formula	space group	theory	remark	energy of mixing ΔE_mix (reference states: SnGe2Si2 and SnC2Si2, both in space group Cm) [meV/atom]
monoclinic SnGeCSi2	Cm, No. 8	r2SCAN	doubtful: the cell and its end members may not have kept one structure	73.27